Simulation summary

Crystal; Space group; Method; Result
Al5 Pd2; P63/mmc; r²SCAN; "mean surface energy of the equilibrium shape 1.061 J/m²; share of the equilibrium shape on its main form of face 44 %; flatness of the equilibrium shape 1; elongation of the equilibrium shape 1.09; sphericity of the equilibrium shape 0.98; formation energy of a 5 nm particle -0.383 eV per atom"
Al1 Fe1 Mn1; Pmmm; r²SCAN; "mean surface energy of the equilibrium shape 1.80 J/m²; flatness of the equilibrium shape 1.02; elongation of the equilibrium shape 1.04; sphericity of the equilibrium shape 0.93; formation energy of a 5 nm particle 0.052 eV per atom"
La3GaO6; Cmc21; r²SCAN; mean surface energy of the equilibrium shape 0.97 J/m²
Ga1 O6 Y3; Ia-3; r²SCAN; "mean surface energy of the equilibrium shape 0.771 J/m²; flatness of the equilibrium shape 1; elongation of the equilibrium shape 1; formation energy of a 5 nm particle -3.213 eV per atom"